First-principles data

crystal; space group; method; remark; enthalpy of formation [eV/atom]; expt.
ScFeGa5; #123; HSE; -; -0.2; -
Rb2SrMgSb2; P-4m2; r²SCAN; -; -0.8; -
YScSe2O6F2; Pm; r²SCAN; -; -2.5; -
Sr2AgAuCo2Si4; #21; r2SCAN+rVV10; -; -0.4; -
Mn3Sn2Al; #65; LDA; "not the ground state; doubtful: it includes the strain energy of another functional's geometry"; 0.4; -
Ca2Co2AgAuGe4; #21; LDA; "not the ground state; doubtful: it includes the strain energy of another functional's geometry"; -0.3; -
Li6YLuAs4; #12; PET-OMAD-S (machine-learned potential); -; -1.0; -
Al7As5Sb2; #160; LDA; doubtful: it includes the strain energy of another functional's geometry; -0.4; -
K4Cu3Ag; Pmm2; AM05; -; 0.4; -
KBaHgBi; #216; PET-MAD-S 1.6 (machine-learned potential); -; -0.8; -
Hf2TaNbC4; Pmm2; HSE; -; -0.9; -
SbSeI; #186; LDA; -; -0.5; SbSeI (Pnma): formation enthalpy = -22.3 kcal/mol (vapour pressure measurement)
SnPb7Si4; #1; rev-vdW-DF2; doubtful: it includes the strain energy of another functional's geometry; 0.3; -
Li5Cd4; P-3m1; MACE-MPA-0 (machine-learned potential); -; -0.2; -
HInS2; #160; PBEsol+D3(BJ); -; -0.6; -
MgHfIrZn; #216; GGA-PBEsol; -; -0.5; -
AuNi; #221; GGA-PBEsol; -; 0.1; -
HfAgGa; #187; HSE; -; -0.3; -
RuPdInGa; #47; PET-OMAD-S (machine-learned potential); -; -0.3; -
FeNi4; Immm; AM05; doubtful: it includes the strain energy of another functional's geometry; 0.0; -
BaZnGa2Al; #119; r²SCAN; -; -0.4; -
Hg2Zn2SeS3; C2; PET-OMAD-S (machine-learned potential); -; -0.5; -
Zn5SSe3Te; #160; GGA-PBEsol; -; -0.4; -
Ru2AgCu3; #38; PET-OMat-S (machine-learned potential); -; 0.4; -